r2SCAN predicts that alpha-cesium lead chloride has a theoretical density of 4.059 g/cm3, a mean nearest-neighbour (NN) spacing of 3.072 Å, a lattice constant a of 5.674 Å and an average distance from Cl to its 2 nearest neighbors of 2.837 Å. Experiment gives CsPbCl3 (Pm-3m) a density of 4.168 g/cm³ (cubic perovskite, 323 K, X-ray density) and a = 5.605 Å (perovskite, high-temperature form, above 47 C). PBE gives Ga4Al3InO12 [R3] a theoretical density of 5.594 g/cm3, a mean nearest-neighbour (NN) spacing of 1.922 Å, a lattice constant a of 5.030 Å, a cell parameter along the c axis of 27.10 Å, an average distance from Al to its 6 nearest neighbors of 1.955 Å and an average distance from In to its 6 nearest neighbors of 2.159 Å. PBEsol predicts that Al2GaB3N6 [Cm] has a theoretical density of 4.000 g/cm3, a mean nearest-neighbour (NN) spacing of 1.642 Å, a lattice constant a of 4.946 Å, a cell length b of 8.566 Å, a cell parameter along the c axis of 4.987 Å and a lattice angle β of the conventional cell of 109.3 °. PBE predicts that MgO (magnesium oxide) [Fm-3m] has a theoretical density of 3.495 g/cm3, a mean nearest-neighbour (NN) spacing of 2.123 Å and an average distance from Mg to its 6 nearest neighbors of 2.123 Å. Experimentally, it has a density of 3.581 g/cm³. r2SCAN gives NaLiNb2O6 [C2/c] a theoretical density of 3.943 g/cm3, a mean nearest-neighbour (NN) spacing of 1.956 Å, a lattice constant a of 5.547 Å, a cell length b of 9.022 Å, a cell parameter along the c axis of 10.56 Å and a lattice angle β of the conventional cell of 96.48 °. PBE predicts that Ba3CaTi4O12 [Im-3m] has a theoretical density of 5.450 g/cm3, a mean nearest-neighbour (NN) spacing of 2.160 Å, a lattice constant a of 7.985 Å, an average distance from Ba to its 12 nearest neighbors of 2.834 Å and an average distance from Ca to its 12 nearest neighbors of 2.791 Å. rev-vdW-DF2 gives NiPt3O8 [P-3m1] a theoretical density of 9.436 g/cm3, a mean nearest-neighbour (NN) spacing of 1.972 Å, a lattice constant a of 6.141 Å, a cell parameter along the c axis of 4.159 Å, an average distance from Ni to its 6 nearest neighbors of 1.931 Å and an average distance from Pt to its 6 nearest neighbors of 2.035 Å. PBE gives ZnCdSSe [I212121] a theoretical density of 4.867 g/cm3, a mean nearest-neighbour (NN) spacing of 2.455 Å, a lattice constant a of 5.840 Å, a cell length b of 5.851 Å, a cell parameter along the c axis of 11.53 Å and an average distance from Cd to its 4 nearest neighbors of 2.622 Å.